We ran RPBE on ruthenium at the Σ7 (111) twist boundary in face-centered cubic copper (one solute atom per 1.16 nm²) (remark: the same calculation in r2SCAN missed its lab check) and found that its solute segregation energy to the lowest-energy site from a substitutional site in bulk Cu (negative if bound) is 0.04 eV.
We ran r2SCAN+rVV10 on a free-standing α-Ga2O3(10-10) slab (corundum, R-3c) with 3 cation layers (indexed on a 5.0 × 5.0 × 13.4 Å cell, bare) (remark: not checked against measurements; the film left that phase as it relaxed, and what it became depends on the search; the k-mesh can miss a band edge) and found that its ionization energy of the surface with the higher vacuum level is 7.92 eV, its ionisation energy on the lower-vacuum-level side is 7.26 eV, its electron affinity of the surface with the higher vacuum level is 5.41 eV, its electron affinity (EA) on the lower-vacuum-level side is 4.74 eV and its computed band gap (counting any surface states) is 2.51 eV.
When an ordered monolayer of the carboxylic acid C12H22O2 (R-COOH → RCOO* + ½ H2, R = undec-10-enyl) on bare Mo(110) surface (4.77 molecules per nm², 1 per cell) is calculated with rev-vdW-DF2 (remark: this kind of calculation missed its lab check; such tilts were far too large; a carboxylate has bent over, and binds through its carbon too), the tail tilt angle θ from the surface normal is 35 deg.
We ran rev-vdW-DF2 on the reaction Ru(acac)2(CO)2* → Ru(CH3C(O)CC(CH3)O)(acac)(CO)2* + H* on Al-terminated RuAl(100) (acac: acetylacetonate) (remark: the barrier may be far too high, as the path may not begin at the reactant's lowest pose) and found that its ZPE correction to Ea,fwd is -0.17 eV.